When IrNi3Ge2Si2 (space group Pm) is calculated with DFT-r2SCAN, the electronic DOS in a window of about ±0.2 eV centered on the Fermi energy is 0.268 states/eV per atom.

When Ti$_{6}$IrPd (space group P$\bar{6}$m2) is calculated with DFT-PBE, the electronic DOS in a window of about ±0.2 eV centered on the Fermi energy is 1.475 states/eV per atom.

We ran AM05 on RuPt (space group P$\bar{6}$m2) (pressure: 8 GPa) and found that its electronic DOS in a window of about ±0.2 eV centered on the Fermi energy is 1.303 states/eV per atom and its avg. Fermi velocity v$_{F}$ is 3.797 10⁵ m/s.

We ran DFT (LDA) on Mn$_{2}$GaAl$_{2}$Ge (space group P4mm) ((001) plane strained biaxially by +0.8%) and found that its electronic DOS in a window of about ±0.2 eV centered on the Fermi energy is 0.390 states/eV per atom, its electron spin polarization in an energy window around E$_{F}$ is -10.42 % and its maximum site-projected spin moment is 2.242 μ_B.

We ran DFT-PBEsol on CuGe4Se2Te3 (space group Cm) and found that its electronic DOS in a window of about ±0.2 eV centered on the Fermi energy is 0.374 states/eV per atom.

When Sn2Si3C4Ge (space group R3m) is calculated with DFT-r2SCAN, the electronic DOS in a window of about ±0.2 eV centered on the Fermi energy is 0.087 states/eV per atom.

When Mn$_{2}$PdZn (space group P4/mmm) is calculated with LDA (VWN) (remark: not the ground state), the electronic DOS in a window of about ±0.2 eV centered on the Fermi energy is 0.669 states/eV per atom, the avg. Fermi velocity v$_{F}$ is 4.076 10⁵ m/s, the electron spin polarization in an energy window around E$_{F}$ is -39.61 % and the maximum site-projected spin moment is 3.540 μ_B.

We ran vdW-DF-cx on Ni$_{2}$GeSi (space group Pmn2$_{1}$) and found that its electronic DOS in a window of about ±0.2 eV centered on the Fermi energy is 0.289 states/eV per atom.

When AuO$_{2}$ (gold dioxide) (space group Cmcm) is calculated with DFT-PBE, the electronic DOS in a window of about ±0.2 eV centered on the Fermi energy is 0.770 states/eV per atom.

When osbornite (titanium mononitride) is calculated with WC, the electronic DOS in a window of about ±0.2 eV centered on the Fermi energy is 0.404 states/eV per atom.

When Hf (hafnium) (space group Im$\bar{3}$m) is calculated with LDA (VWN), the electronic DOS in a window of about ±0.2 eV centered on the Fermi energy is 1.873 states/eV per atom.

We ran PBE+D3(BJ) on AlB$_{3}$N$_{3}$P (space group Pmm2) and found that its electronic DOS in a window of about ±0.2 eV centered on the Fermi energy is 0.217 states/eV per atom.